Computed values

[r2SCAN] FGdMoO₄ in P2₁/c, monoclinic: calculated band-gap energy = 4.2 eV
[HSE06] Cs₈Mg₄(TeO₄)(SeO₄)₇·24H₂O in P1, triclinic: calculated band-gap energy = 5.5 eV
[HSE06] AlBaLaO₄ in P2₁2₁2₁, orthorhombic: calculated band-gap energy = 6.1 eV
[HSE06] 2H-CuO₂Y in P6₃/mmc, hexagonal: calculated band-gap energy = 4.0 eV [measured: CuO2Y (phase not stated): optical gap = 3.5 eV]